Relaxed structures from a DFT study of the reaction Te-O + NH3 → Te-NH2 + H-O of one molecule with one Te-O bond in amorphous TeO2

They can include metastable forms, forms that only their symmetry keeps from distorting, and reference structures, such as a clean host or a free molecule. Many lattices were held, and may come from another functional. Learned potentials proposed many of the starting structures, and made any amorphous part.

A cell of the film with the gas or its products, at a minimum along the reaction's path (3 H, 1 N, 68 O and 34 Te atoms), relaxed in r2SCAN+rVV10:
106
Lattice="11.8755 -0.2767 -0.0967 -0.278 11.3203 -0.3705 -0.0941 -0.3688 12.1484" pbc="T T T"
O 2.408 10.8 -0.371
O 10.436 5.623 -0.002
O 1.859 7.191 -0.031
Te 0.04 4.827 0.129
O 5.079 6.601 0.102
O 8.523 2.462 0.156
O 7.738 7.53 0.198
O 5.504 9.392 0.223
O 0.24 9.666 0.332
O 0.356 1.085 0.495
Te 10.342 1.551 0.501
O 3.542 1.903 0.727
O 7.357 4.823 0.688
O 9.356 10.129 1.012
O 6.384 0.752 1.066
Te 3.765 3.834 1.289
Te 1.731 9.127 1.344
Te 8.238 6.224 1.607
O 11.298 3.442 1.792
Te 6.083 10.586 1.772
O 2.211 3.535 2.244
Te 4.782 7.207 2.192
O 4.239 10.336 2.232
O 6.642 6.747 2.535
O 0.368 8.287 2.474
O 4.916 3.099 2.623
O 4.072 5.528 2.561
O 1.627 10.659 2.624
Te 10.105 9.929 2.663
O 0.735 5.763 2.767
Te 6.723 2.492 2.963
O 8.302 4.677 3.215
O 9.127 8.373 3.236
Te 3.361 0.48 3.473
Te 0.52 3.94 3.451
O 6.203 0.822 3.691
O 9.113 -0.131 3.835
O 2.509 7.726 3.798
Te 0.679 7.162 4.103
O 5.046 7.725 4.098
O 8.981 2.377 4.374
O 10.826 4.573 4.397
O 11.402 1.312 4.619
O 2.064 1.506 4.642
O 6.433 3.242 4.744
Te 7.738 8.582 4.83
O 3.63 11.013 4.766
Te 9.038 4.28 4.884
O 1.642 5.471 5.033
H 6.872 0.796 5.335
Te 5.315 4.926 5.289
Te 3.602 8.16 5.375
Te 9.675 0.884 5.472
O 7.984 6.894 5.5
O 0.822 10.408 5.555
O 9.175 9.489 5.725
O 3.865 3.842 5.837
N 7.462 0.76 6.182
Te 0.995 1.276 6.167
O 3.969 6.483 6.176
O 1.738 7.977 6.221
O 1.086 3.281 6.372
O 6.537 9.357 6.543
H 7.34 -0.126 6.694
Te 4.477 0.969 6.69
Te 2.113 4.806 6.739
H 7.309 1.565 6.794
O 9.621 2.611 6.875
O 6.242 4.838 6.933
O 11.242 7.949 7.067
Te 0.823 9.479 7.204
O 2.752 1.31 7.309
O 0.27 5.438 7.45
O 4.283 10.776 7.422
O 10.996 10.382 7.57
Te 9.625 9.082 7.746
Te 5.288 9.055 7.905
Te 7.588 5.98 8.104
O 8.532 10.779 8.345
O 5.531 2.016 8.359
O 6.251 7.25 8.363
Te 10.251 2.544 8.649
O 10.031 4.406 8.866
Te 11.565 5.847 8.984
O 1.501 7.14 9.295
Te 5.141 3.484 9.423
O 6.93 4.775 9.402
O 6.013 9.951 9.36
O 8.599 2.196 9.488
O 10.423 8.812 9.666
O 8.633 6.763 9.787
O 0.509 4.85 10.27
Te 8.033 -0.266 10.394
O 1.955 0.837 10.447
O 3.904 7.877 10.396
O 3.753 2.624 10.467
Te 2.712 6.405 10.577
O 7.97 9.272 10.788
O 6.283 2.889 10.905
Te 9.376 7.974 11.047
Te 0.569 10.735 11.024
O 9.905 0.108 11.097
Te 3.705 0.759 11.171
Te 8.083 3.578 11.165
Te 5.835 7.6 11.22
O 10.918 2.599 11.428

A cell of the film with the gas or its products, at a minimum along the reaction's path (3 H, 1 N, 68 O and 34 Te atoms), relaxed in r2SCAN+rVV10:
106
Lattice="11.8755 -0.2767 -0.0967 -0.278 11.3203 -0.3705 -0.0941 -0.3688 12.1484" pbc="T T T"
O 2.2 10.741 -0.257
O 10.603 5.725 -0.205
O 1.811 7.096 -0.062
Te 0.116 4.835 0.084
O 4.971 6.704 0.055
O 7.606 7.519 0.054
O 5.424 9.499 0.169
O 8.472 2.491 0.308
O 0.033 9.676 0.395
O 0.327 1.151 0.66
Te 10.309 1.631 0.706
O 3.268 1.951 0.736
O 7.196 4.837 0.653
O 6.229 0.85 1.105
Te 3.528 3.873 1.341
Te 1.613 9.186 1.312
O 9.144 10.53 1.325
Te 8.123 6.238 1.535
O 11.239 3.668 1.746
Te 5.924 10.65 1.804
Te 4.677 7.263 2.173
O 4.066 10.447 2.177
O 6.575 6.94 2.42
O 4.79 3.076 2.517
O 2.123 3.515 2.506
O 4.066 5.539 2.546
O 0.249 8.337 2.509
O 1.502 10.631 2.637
Te 6.599 2.494 2.786
O 0.819 5.853 2.76
Te 9.985 10.022 2.864
O 8.075 4.941 3.131
O 9.122 8.273 3.119
Te 3.152 0.541 3.522
Te 0.37 4.104 3.488
O 6.133 0.863 3.652
O 9.435 2.802 3.807
O 2.446 7.777 3.859
O 8.634 10.812 4
Te 0.596 7.253 4.075
O 4.984 7.733 4.071
O 10.711 5.113 4.169
H 9.03 2.144 4.445
O 1.665 1.294 4.648
O 6.41 3.297 4.563
Te 8.998 4.498 4.693
Te 7.932 8.338 4.804
O 1.553 5.383 5.028
O 3.85 -0.216 5.123
H 7.287 1.023 5.114
O 11.057 0.692 5.228
Te 5.283 4.899 5.226
O 8.13 6.558 5.371
Te 3.582 8.106 5.425
N 8.037 1.481 5.638
O 3.877 3.753 5.708
O 9.492 8.898 5.705
O 1.002 10.289 5.803
Te 9.467 0.251 6.236
O 3.951 6.405 6.152
O 0.947 3.15 6.281
Te 0.98 1.099 6.383
H 7.701 2.087 6.384
O 1.806 7.859 6.407
Te 4.641 0.983 6.64
O 6.799 9.484 6.561
Te 2.013 4.634 6.698
O 6.229 4.737 6.888
O 2.947 1.478 7.216
O 9.898 2.011 7.22
O 11.346 7.785 7.345
O 0.249 5.329 7.427
Te 0.959 9.304 7.43
O 4.334 10.759 7.352
O 11.072 10.231 7.671
Te 5.465 9.136 7.801
Te 9.745 8.9 7.944
Te 7.573 5.818 8.044
O 6.359 7.198 8.233
O 5.595 1.967 8.344
O 8.72 10.73 8.583
O 10.095 4.115 8.892
Te 10.378 2.257 9.017
Te 11.545 5.656 9.001
O 1.42 7.038 9.295
O 6.074 9.978 9.349
Te 5.133 3.407 9.415
O 6.902 4.666 9.386
O 8.615 2.047 9.709
O 8.675 6.672 9.756
O 10.472 8.661 9.797
O 0.604 4.657 10.204
O 3.732 2.526 10.447
O 3.765 7.95 10.366
Te 8.069 -0.305 10.539
O 1.868 0.762 10.476
Te 2.7 6.384 10.553
O 6.249 2.809 10.916
O 8 9.213 10.861
Te 9.299 7.805 11.121
Te 0.37 10.781 11.14
Te 3.591 0.743 11.245
Te 8.033 3.519 11.207
Te 5.713 7.705 11.157
O 9.902 0.1 11.351
O 10.862 2.611 11.512

A cell of the film after the reaction (3 H, 1 N, 68 O and 34 Te atoms), relaxed in r2SCAN+rVV10:
106
Lattice="11.8755 -0.2767 -0.0967 -0.278 11.3203 -0.3705 -0.0941 -0.3688 12.1484" pbc="T T T"
O 2.164 10.764 -0.321
O 10.469 5.748 -0.197
O 1.749 7.212 -0.092
O 4.922 6.703 0.028
Te 0.026 4.9 0.108
O 7.657 7.463 0.209
O 5.311 9.542 0.183
O 8.415 2.428 0.264
O -0.019 9.72 0.404
O 0.287 1.168 0.628
O 7.193 4.763 0.64
Te 10.28 1.629 0.715
O 3.318 1.939 0.66
O 6.223 0.852 1.146
Te 3.535 3.881 1.226
Te 1.54 9.218 1.346
O 9.172 10.809 1.388
Te 8.126 6.121 1.569
O 11.183 3.799 1.75
Te 5.835 10.642 1.819
O 3.957 10.496 2.127
Te 4.717 7.231 2.151
O 2.082 3.543 2.303
O 4.798 3.133 2.439
O 3.941 5.578 2.489
O 6.547 6.643 2.515
O 0.199 8.399 2.546
O 1.417 10.726 2.624
Te 6.545 2.46 2.846
O 0.87 5.934 2.774
Te 9.925 10.139 2.924
O 9.018 8.396 2.982
O 8.222 4.51 3.138
Te 3.116 0.576 3.498
Te 0.331 4.179 3.477
O 6.002 0.83 3.686
O 2.443 7.857 3.842
O 10.155 2.825 3.963
O 5.005 7.795 4.033
O 8.499 10.832 4.03
O 10.78 5.232 4.139
Te 0.599 7.289 4.11
H 10.418 2.073 4.566
O 6.161 3.235 4.604
Te 9.149 4.42 4.744
O 3.55 11.065 4.691
O 1.699 1.364 4.757
Te 8.028 8.23 4.76
H 7.278 1.172 5.08
O 1.545 5.449 5.092
O 8.384 6.413 5.109
Te 5.18 4.906 5.158
O 10.961 0.698 5.254
Te 3.603 8.194 5.366
N 8.023 1.666 5.577
O 9.565 8.876 5.603
O 3.765 3.845 5.823
O 0.965 10.317 5.82
O 3.989 6.508 6.111
Te 9.348 0.337 6.225
H 7.645 2.204 6.359
O 1.853 7.924 6.427
Te 4.688 0.971 6.512
Te 1.089 1.068 6.496
O 1.213 3.133 6.648
Te 2.054 4.8 6.784
O 6.196 4.833 6.772
O 5.31 10.778 6.798
O 6.991 8.577 6.891
O 9.89 2.046 7.229
O 3.007 0.913 7.384
O 0.163 5.361 7.404
O 11.378 7.819 7.356
Te 0.975 9.322 7.455
O 11.059 10.27 7.711
Te 5.436 8.986 7.824
Te 9.751 8.921 7.949
Te 7.298 5.976 8.071
O 5.557 1.919 8.283
O 5.772 6.924 8.616
O 8.627 10.647 8.603
O 10.05 4.157 8.905
Te 10.395 2.308 9.014
Te 11.471 5.701 8.97
O 6.985 4.503 9.202
Te 5.127 3.382 9.341
O 1.377 7.112 9.264
O 6.015 9.796 9.392
O 8.639 2.011 9.7
O 8.432 6.798 9.776
O 10.385 8.657 9.802
O 0.556 4.757 10.198
O 3.693 2.52 10.344
O 1.78 0.804 10.439
O 3.751 7.985 10.358
Te 2.618 6.426 10.536
Te 8.052 -0.314 10.58
O 6.222 2.781 10.852
Te 5.612 7.757 11.149
O 7.966 9.272 11.057
Te 0.324 10.785 11.115
Te 3.528 0.735 11.151
Te 8.012 3.469 11.172
Te 9.218 7.795 11.164
O 9.869 0.109 11.347
O 10.822 2.661 11.516

A cell of the film after the gas was taken out (68 O and 34 Te atoms), relaxed in r2SCAN+rVV10:
102
Lattice="11.8755 -0.2767 -0.0967 -0.278 11.3203 -0.3705 -0.0941 -0.3688 12.1484" pbc="T T T"
O 2.387 10.801 -0.34
O 10.495 5.617 -0.072
O 1.841 7.159 -0.034
Te 0.079 4.798 0.086
O 5.076 6.685 0.114
O 7.717 7.579 0.123
O 8.54 2.513 0.177
O 5.526 9.503 0.228
O 0.243 9.632 0.317
O 0.356 1.076 0.533
Te 10.34 1.574 0.507
O 7.369 4.887 0.668
O 3.459 1.913 0.767
O 9.376 10.028 0.921
O 6.387 0.854 1.207
Te 1.746 9.108 1.32
Te 3.733 3.827 1.361
Te 8.249 6.298 1.575
O 11.303 3.459 1.751
Te 6.042 10.644 1.885
Te 4.79 7.24 2.205
O 4.185 10.459 2.24
O 2.24 3.513 2.418
O 0.378 8.249 2.447
O 6.671 6.862 2.506
O 4.917 3.054 2.644
O 4.145 5.534 2.578
Te 10.107 9.949 2.595
O 1.594 10.592 2.641
O 0.759 5.739 2.737
Te 6.745 2.455 2.906
O 8.314 4.83 3.168
O 9.156 8.417 3.262
Te 3.214 0.531 3.526
Te 0.477 3.954 3.461
O 9.078 -0.086 3.627
O 6.304 0.837 3.781
O 2.504 7.69 3.813
Te 0.667 7.142 4.065
O 5.048 7.743 4.114
O 9.154 2.483 4.216
O 10.814 4.705 4.353
O 1.722 1.325 4.642
O 6.562 3.297 4.701
Te 9.022 4.343 4.817
Te 7.74 8.692 4.845
O 1.619 5.374 4.987
O 3.906 -0.194 5.143
O 11.097 0.762 5.184
Te 5.346 4.901 5.258
Te 9.256 0.877 5.393
Te 3.586 8.111 5.4
O 8.057 7.037 5.562
O 3.916 3.766 5.727
O 9.165 9.696 5.698
O 1.067 10.371 5.757
O 3.953 6.424 6.154
O 1.007 3.194 6.315
O 1.739 7.882 6.274
Te 1.071 1.126 6.392
O 6.511 9.462 6.481
Te 4.687 0.947 6.694
Te 2.091 4.675 6.688
O 9.54 2.439 6.864
O 6.224 4.835 6.931
O 11.208 7.922 7.034
O 2.97 1.511 7.183
Te 0.868 9.326 7.334
O 0.311 5.409 7.415
O 4.203 10.742 7.408
O 11.077 10.361 7.582
Te 9.643 9.133 7.733
Te 5.313 9.092 7.87
Te 7.595 5.968 8.09
O 6.316 7.298 8.324
O 5.533 1.947 8.434
Te 10.197 2.418 8.623
O 8.894 -0.457 8.71
O 10.047 4.297 8.785
Te 11.554 5.751 8.958
O 1.457 7.116 9.303
O 6.038 10.041 9.294
Te 5.141 3.461 9.437
O 6.906 4.795 9.41
O 8.561 2.174 9.53
O 10.437 8.805 9.622
O 8.674 6.743 9.735
O 0.533 4.768 10.223
Te 8.053 -0.235 10.371
O 1.962 0.822 10.448
O 3.841 7.951 10.421
O 3.758 2.636 10.525
Te 2.716 6.434 10.567
O 7.985 9.264 10.682
O 6.287 2.913 10.931
Te 9.378 7.971 11.01
Te 0.551 10.735 11.046
O 9.914 0.118 11.109
Te 3.691 0.772 11.219
Te 8.089 3.612 11.159
Te 5.819 7.697 11.232
O 10.939 2.571 11.406
